Calculated properties

When Mg5In in R32 is calculated with r2SCAN, the cell volume per atom is 22.5 Å³/atom. When C4SiTiW2 in P3m1 ((0001)-plane biaxial strain: -1%) is calculated with PET-MAD-S 1.6 (machine-learned potential), the cell volume per atom is 12.0 Å³/atom.